Calculated properties

SrPdAs (P6_3/mmc, No. 194) by PBEsol → volume 23.1 Å³/atom